First-principles data

At the MACE-MPA-0 (machine-learned potential) level, trigonal Ta4CN3 [P-3m1] (remark: without LO-TO splitting) shows a highest zone-center phonon of 526 cm⁻¹. At the PET-MAD-S 1.6 (machine-learned potential) level, VMoC2 [P4/mmm] (remark: without LO-TO splitting) shows a highest zone-center phonon of 562 cm⁻¹. At the MEAM (force field) level, dhcp Al (+2% isotropic strain within the (0001) plane) (remark: without LO-TO splitting) shows a highest zone-center phonon of 314 cm⁻¹. According to r²SCAN, hcp Cu [P63/mmc] (+2.4% biaxial strain in the (11-20) plane) (remark: without LO-TO splitting) has a highest zone-center phonon of 232 cm⁻¹. At the GGA-PBEsol level, rhombohedral KSbO2 [R-3m] (remark: without LO-TO splitting) shows a highest zone-center phonon of 383 cm⁻¹. According to PET-OMAD-S+D3(BJ) (machine-learned potential), rhombohedral Bi2SSeTe [R3m] (remark: without LO-TO splitting) has a highest zone-center phonon of 226 cm⁻¹. According to PET-MAD-S 1.6 (machine-learned potential), a 2D sheet of HfSTe (under an in-plane biaxial strain of +2.4%) (remark: without LO-TO splitting) has a highest zone-center phonon of 263 cm⁻¹. According to SevenNet-l3i5+D3(BJ) (machine-learned potential), Be2InN2Cl [P-6m2] (remark: without LO-TO splitting) has a highest zone-center phonon of 726 cm⁻¹.